Task: estimate the rev-vdW-DF2 result for CH2NH2 adsorbed on NiAl(110) exposing both Al and Ni atoms (remark: this method missed its lab check).
Answer: E_form (ref. CH4(g), NH3(g), H2(g)) 0.89 eV